First-principles data

Compound  Space group  System  Functional  Remark  Result
fourth intermediate in the aqueous oxidation of the Ge-Si bond of GeH(OH)2-SiH3 (a cluster model of SiGe) by H2O2 with F⁻  -  3 further explicit waters, etchant at 1 mol/L, its parts already together, multistep oxidation; at this point: with the bond broken and nothing in its place  ωB97M-V/SMD//B3LYP-D4  -  IAO charge on the central Ge atom 0.41 e; IAO partial charge of the leaving silicon atom 1.02 e
C2H5* → CH3CH* + H* on Si-terminated HfSi(210) (b < c < a)  -  -  harmonic transition-state theory on rev-vdW-DF2  this method missed its lab check on barriers  log₁₀ of the forward rate constant k_f (s⁻¹) at 200 °C 6.8; log₁₀ of the forward rate constant k_f (s⁻¹) at 300 °C 7.8; log₁₀ of the forward rate constant k_f (s⁻¹) at 400 °C 8.5; log10 of the site-normalized backward rate constant in s⁻¹ at unit coverages, 300 °C 3.9
amorphous SiO2 presenting 1.4 free OH per nm²  -  ligand transfer O* + CF4 → O-CF3* + F*, which hands F to a top Si atom (originally bonded to 4 O), 1.45 nm² cell  r²SCAN+rVV10  not checked against measurements; a lower path may exist; one patch of a glass that a learned potential made; the site is in a strained three-membered ring; the surface is metastable, as it has a lower form  activation barrier relative to the adsorbed state 3.10 eV; transition-state energy relative to the separated reactants 2.77 eV; barrier height for the reverse reaction 3.82 eV; max_(i<j) (E_j − E_i) along the reaction path 3.10 eV
amorphous Ga-Zn oxide (Ga:Zn = 1:2)  -  O atom (bonded to 1 Ga and 2 Zn; to 1 Ga and 3 Zn without the defect; 2.75 Å from the defect) at interstitial H (charge -1; as H on metal; nearest metals Zn at 1.6 Å, Zn at 1.8 Å, Ga at 3.2 Å, Ga at 3.4 Å and Zn at 3.5 Å)  HSE06 on r²SCAN geometries  such values missed their lab check; a learned potential made the glass; usually not the lowest form at this charge; includes a lasting rearrangement of the glass  ¹⁷O quadrupolar coupling constant C_Q 5.29 MHz
wurtzite AlN  P63mc  Mn on Al's site, net spin 3 μB at charge +1 and 4 μB at charge 0  DD-r²SCAN  -  transition level ε(0/+1) measured from the VBM 1.61 eV; transition level ε(0/+1) measured down from the CBM 5.03 eV
grain boundary diffusion of Ta along the Σ5 (310)[001] symmetric tilt grain boundary in fcc Rh  -  -  DFT (r2SCAN)  this method missed its lab check  energy penalty for substitutional occupancy by Ta relative to its most stable state there 0.00 eV; relative energy of the substitutional Ta–vacancy pair on Rh sites, referenced to the most stable Ta state there 1.37 eV; ΔE of the Ta interstitial or interstitialcy vs. the most stable Ta configuration there 1.09 eV
adsorbed Ni atom on free-standing monolayer 2H-WS2 under 2% biaxial compressive strain  -  -  dielectric-dependent range-separated hybrid r²SCAN  a charge is only barely stable  stable defect charge q (E_F = midgap) 0.00 e; most positive stable charge state 1 e; q_min (stable charge states) -1 e
C vacancy with added 4 H near the interface of nitrided SiO2 on the polar faces of 4H-SiC  -  3.8 Å into the 4H-SiC from interface 1, the Si face, (0001), of 4H-SiC against nitrided SiO2  DFT (r2SCAN)  one site in one model; not checked against measurements  binding energy against dissociation into 4 free H atoms (positive = bound), with charge +2 conserved 8.02 eV; binding energy against dissociation into 4 free H atoms (positive = bound), with charge +1 conserved 7.98 eV; binding energy against dissociation into 4 free H atoms (positive = bound), with charge 0 conserved 9.85 eV; binding energy (positive if bound) relative to 4 free H atoms (Fermi level at the VBM of 4H-SiC) 8.02 eV; binding energy (positive if bound) relative to 4 free H atoms (Fermi level at mid-gap of 4H-SiC) 9.84 eV; binding energy (positive if bound) relative to 4 free H atoms (Fermi level at the CBM of 4H-SiC) 8.85 eV